Q: What does r2SCAN give for BeAlSiO4(OH) [P2_1/c, no. 14]?
A: The shear modulus of a randomly oriented polycrystal is 101 GPa, the isotropic Young's modulus is 249 GPa, the effective isotropic Poisson ratio is 0.237, the C11 is 296 GPa, the C12 is 86.4 GPa and the C13 is 104 GPa.